optB88-vdW//rev-vdW-DF2 run on MoF6 adsorbed on Mo(110) (remark: the same calculation in rev-vdW-DF2 missed its lab check on binding energies; an adsorbed state has a lower form, perhaps behind a barrier) finished: harmonic free energy of adsorption at 10 Pa (200 °C) = -1.67 eV, harmonic free energy of adsorption at 10 Pa (300 °C) = -1.44 eV, harmonic free energy of adsorption at 10 Pa (400 °C) = -1.22 eV